{"formula": "Ga4Al3N7", "sg": "R3m", "xc": "DFT-PBEsol", "hole mass (harmonic mean over directions) [m_e]": 0.589, "shear modulus (Hill average) [GPa]": 110.6, "Young's modulus (Hill average) [GPa]": 278.9, "elastic constant C11 [GPa]": 376.5, "elastic constant C12 [GPa]": 119.0}
{"formula": "NaAgLi2ZrO4", "sg": "Cm", "xc": "DFT-r2SCAN", "remark": "doubtful", "hole mass (harmonic mean over directions) [m_e]": 2.865}
{"formula": "GaY3O6", "sg": "R3", "xc": "DFT-r2SCAN", "remark": "doubtful", "hole mass (harmonic mean over directions) [m_e]": 2.776}
{"formula": "MgCd3S3Se", "sg": "R3m", "xc": "DFT (LDA)", "hole mass (harmonic mean over directions) [m_e]": 0.347}
{"formula": "Ga4SrBaO8", "sg": "F-43m", "xc": "DFT-r2SCAN", "hole mass (harmonic mean over directions) [m_e]": 2.193, "highest zone-centre vibration of the computed cell [cm⁻¹]": 730.9}
{"formula": "SnMg2SiAs4", "sg": "I-4", "xc": "DFT-PBEsol", "hole mass (harmonic mean over directions) [m_e]": 0.238, "shear modulus (Hill average) [GPa]": 24.11, "Young's modulus (Hill average) [GPa]": 63.29, "elastic constant C11 [GPa]": 81.93, "elastic constant C12 [GPa]": 43.32}
{"formula": "PdYLiSi", "sg": "F-43m", "xc": "DFT-r2SCAN", "hole mass (harmonic mean over directions) [m_e]": 0.240}
{"formula": "MgLi2GeSe4", "sg": "I-4", "xc": "GAM", "hole mass (harmonic mean over directions) [m_e]": 0.585}
{"formula": "Ga5P2As2Sb", "sg": "Imm2", "xc": "DFT (LDA)", "hole mass (harmonic mean over directions) [m_e]": 0.107}
{"formula": "NbCs3Se3Te", "sg": "R3m", "xc": "DFT (LDA)", "hole mass (harmonic mean over directions) [m_e]": 1.387}
{"formula": "SnMgCuAgTe4", "sg": "I-4", "xc": "EV93", "hole mass (harmonic mean over directions) [m_e]": 0.204}
{"formula": "HgCa2F6", "sg": "Immm", "xc": "DFT-PBEsol", "remark": "doubtful", "hole mass (harmonic mean over directions) [m_e]": 3.126}